Ge₂O₆PbSr in P4/mmm by DFT (r2SCAN) -> V/N 11.2 A^3/atom